Simulation summary

Calculations on triclinic Tl2U3O8(IO3)4 (P-1, triclinic) with r²SCAN shifted to the HSE06 gap with spin–orbit coupling yield a photon energy at which the direct absorption coefficient reaches 1 μm⁻¹ of 3.39 eV, a calculated absorption onset relative to the band gap of 0.10 eV, a photon energy at which the direct absorption coefficient reaches 10 μm⁻¹ of 4.19 eV, an absorption coefficient at 589 nm from direct transitions of 0.00 per μm and a η_max of an ideal 0.5 μm thick solar cell (direct transitions only) of 1.7 %. Calculations on triclinic HfZr3O8 (P1, triclinic) with r²SCAN shifted to the HSE06 gap yield a photon energy at which the direct absorption coefficient reaches 1 μm⁻¹ of 5.87 eV, a calculated absorption onset relative to the band gap of 0.33 eV, a photon energy at which the direct absorption coefficient reaches 10 μm⁻¹ of 6.17 eV, an absorption coefficient at 589 nm from direct transitions of 0.00 per μm and a η_max of an ideal 0.5 μm thick solar cell (direct transitions only) of 0.0 %. With r²SCAN+U shifted to the HSE06 gap, we obtain for rhombohedral TlV(SO4)2 (R-3, rhombohedral) a photon energy at which the direct absorption coefficient reaches 1 μm⁻¹ of 3.51 eV, a calculated absorption onset relative to the band gap of 0.18 eV, a photon energy at which the direct absorption coefficient reaches 10 μm⁻¹ of 5.08 eV, an absorption coefficient at 589 nm from direct transitions of 0.00 per μm and a η_max of an ideal 0.5 μm thick solar cell (direct transitions only) of 0.8 %. With r²SCAN shifted to the HSE06 gap, we obtain for triclinic Al2O3 (P1, triclinic) a photon energy at which the direct absorption coefficient reaches 1 μm⁻¹ of 6.57 eV, a calculated absorption onset relative to the band gap of 0.45 eV, a photon energy at which the direct absorption coefficient reaches 10 μm⁻¹ of 7.80 eV, an absorption coefficient at 589 nm from direct transitions of 0.00 per μm and a η_max of an ideal 0.5 μm thick solar cell (direct transitions only) of 0.0 %. With r²SCAN+rVV10 shifted to the HSE06 gap, we obtain for monoclinic Nb2O5 (P21/m, monoclinic) a photon energy at which the direct absorption coefficient reaches 1 μm⁻¹ of 4.38 eV, a calculated absorption onset relative to the band gap of 0.29 eV, a photon energy at which the direct absorption coefficient reaches 10 μm⁻¹ of 4.87 eV, an absorption coefficient at 589 nm from direct transitions of 0.00 per μm and a η_max of an ideal 0.5 μm thick solar cell (direct transitions only) of 0.0 %. With r²SCAN shifted to the HSE06 gap, we obtain for trigonal Ba3CdTa2O9 (P-3m1, trigonal) a photon energy at which the direct absorption coefficient reaches 1 μm⁻¹ of 5.34 eV, a calculated absorption onset relative to the band gap of 0.22 eV, a photon energy at which the direct absorption coefficient reaches 10 μm⁻¹ of 5.59 eV, an absorption coefficient at 589 nm from direct transitions of 0.00 per μm and a η_max of an ideal 0.5 μm thick solar cell (direct transitions only) of 0.0 %. With r²SCAN shifted to the HSE06 gap, we obtain for Cs3Ba4(CO3)3F5 (P63mc) a photon energy at which the direct absorption coefficient reaches 1 μm⁻¹ of 7.03 eV, a calculated absorption onset relative to the band gap of 0.28 eV, a photon energy at which the direct absorption coefficient reaches 10 μm⁻¹ of 8.12 eV, an absorption coefficient at 589 nm from direct transitions of 0.00 per μm and a η_max of an ideal 0.5 μm thick solar cell (direct transitions only) of 0.0 %. With r²SCAN+rVV10 shifted to the HSE06 gap, we obtain for Ba2HOBr (P3m1) a photon energy at which the direct absorption coefficient reaches 1 μm⁻¹ of 4.71 eV, a calculated absorption onset relative to the band gap of 0.04 eV, a photon energy at which the direct absorption coefficient reaches 10 μm⁻¹ of 4.94 eV, an absorption coefficient at 589 nm from direct transitions of 0.00 per μm and a η_max of an ideal 0.5 μm thick solar cell (direct transitions only) of 0.0 %. With r²SCAN shifted to the HSE06 gap with spin–orbit coupling, we obtain for orthorhombic YBiO3 (Pnma, orthorhombic) a photon energy at which the direct absorption coefficient reaches 1 μm⁻¹ of 3.82 eV, a calculated absorption onset relative to the band gap of 0.28 eV, a photon energy at which the direct absorption coefficient reaches 10 μm⁻¹ of 3.98 eV, an absorption coefficient at 589 nm from direct transitions of 0.00 per μm and a η_max of an ideal 0.5 μm thick solar cell (direct transitions only) of 0.4 %. With r²SCAN+U+rVV10 shifted to the HSE06 gap, we obtain for CsRbFeBr4 (P-1) a photon energy at which the direct absorption coefficient reaches 1 μm⁻¹ of 3.80 eV, a calculated absorption onset relative to the band gap of 0.23 eV, a photon energy at which the direct absorption coefficient reaches 10 μm⁻¹ of 4.89 eV, an absorption coefficient at 589 nm from direct transitions of 0.00 per μm and a η_max of an ideal 0.5 μm thick solar cell (direct transitions only) of 0.3 %. Calculations on monoclinic HgSO4·3H2O (Cc, monoclinic) with r²SCAN+rVV10 shifted to the HSE06 gap yield a photon energy at which the direct absorption coefficient reaches 1 μm⁻¹ of 5.07 eV, a calculated absorption onset relative to the band gap of 0.61 eV, a photon energy at which the direct absorption coefficient reaches 10 μm⁻¹ of 5.73 eV, an absorption coefficient at 589 nm from direct transitions of 0.00 per μm and a η_max of an ideal 0.5 μm thick solar cell (direct transitions only) of 0.0 %. With r²SCAN+rVV10 shifted to the HSE06 gap, we obtain for Na4BaBr6 (Cmcm) a photon energy at which the direct absorption coefficient reaches 1 μm⁻¹ of 5.67 eV, a calculated absorption onset relative to the band gap of 0.21 eV, a photon energy at which the direct absorption coefficient reaches 10 μm⁻¹ of 6.06 eV, an absorption coefficient at 589 nm from direct transitions of 0.00 per μm and a η_max of an ideal 0.5 μm thick solar cell (direct transitions only) of 0.0 %.